DFT results

FeCoPt2 [F-43m] / EAM (force field) (remark: without LO-TO splitting) / ω_max(Γ): 251 cm⁻¹
LaErPAs [R3m], ε_[0001] = +1.5%, uniaxial / DFT-PBE / calculated energy band gap: 0.00 eV
Pb5SSe2Te2 [R3m], under biaxial strain of -1.2% in the (0001) plane / optB88-vdW / conduction-band effective mass: 0.14 m_0
Cd2SeTe [P-4m2] / DFT-PBE / cell volume per atom: 33.1 Å³ per atom